ZnGeSe (P3m1); PBEsol; volume: 19.0 Å^3/atom
Al6Pt3Pd5La2 (Pm); SevenNet-0 (machine-learned potential); aggregate shear-wave velocity V_S: 1.661 km/s; Debye temperature from elastic wave velocities: 212.7 K